Simulation summary

ThSi2N4 [Pnma]
functional: r2SCAN
net magnetization: 0.00 Bohr magnetons per atom

Ti4TaW5N10 [Cm]
functional: r2SCAN
G: 256 GPa
elastic modulus: 620 GPa

Ta2WB2 [Pmmn]
functional: r2SCAN
ρ: 15.49 g cm⁻³
decomposition energy (negative if stable): 26 meV per atom
cohesion energy: 7.93 eV/atom
total density of states (TDOS) at EF: 0.23 per eV per atom

CaFe2WSb(PO4)6 [P1]
functional: r2SCAN+U
net magnetization: 0.26 Bohr magnetons per atom

Na2Si25C24H15I [P1]
functional: r2SCAN
K0: 55 GPa

BiGaHf2Ti4O16 [P-1]
functional: r2SCAN+rVV10
formation energy: -3.00 eV/atom

La3BeCN2 [P4/mmm]
functional: r2SCAN
formation energy: -0.93 eV/atom

BiSiBO5 [P3_1], (10-10) face
functional: r2SCAN
specific surface energy: 0.84 J/m²

Ta2Mn2SiP [Pmc2_1], (010) face
functional: r2SCAN+rVV10
WF: 4.22 eV

BiSbO4 [P2/c]
functional: r2SCAN
calculated minimum direct band gap: 2.58 eV
calculated band gap including spin-orbit coupling: 1.79 eV

Ga(OH)2F [C2], (201) face, against: InP
functional: band alignment (HSE06, as a correction to r2SCAN+rVV10)
remark: a learned potential puts a cut that couldn't be used 0.16 J/m² lower
HSE06 CBO vs. InP at the lowest-energy facet: 0.68 eV
HSE06 valence band offset (hole barrier) from InP at the most stable surface: 3.79 eV
lower of the HSE06 electron and hole injection barriers from InP: 0.68 eV

Ni8Zn8B [I4/mmm], slab: large
functional: r2SCAN
remark: −1.29 eV on another face
NH3 adsorption energy using the regularized-restored SCAN (r²SCAN) functional: -1.00 eV

Zn2AuAlSe4 [R-3m]
functional: r2SCAN
K0: 66 GPa

Ag3VSe4 [P-43m]
functional: r2SCAN+rVV10
cell volume per atom: 28.2 A^3/atom

Ba2AgO3 [Pbcm]
functional: r2SCAN
ρ: 6.53 g cm⁻³
decomposition energy (negative if stable): 16 meV per atom
cohesion energy: 4.61 eV/atom

Sb4Se3S3 [P21/m]
functional: r2SCAN+rVV10
K0: 27 GPa